Simulation summary

LiYPo2 (R-3m), (11-20) surface, 13.1 Å film
functional: HSE12
calculated band gap: 1.88 eV

tetragonal ordered In0.4Ga0.2Al0.4Sb (I-4m2, no. 119), (1 0 0) surface, 8.9 Å film
functional: hybrid DFT (HSE06)
calculated band gap: 1.22 eV

hexagonal HfTe (P-6m2, no. 187)
functional: DFT (PBEsol)
formation energy from the elements: -0.75 eV atom⁻¹

Pd3Ag (Pm-3m)
functional: BEEF-vdW
remark: doubtful
⟨vF⟩: 2.934 10⁵ m/s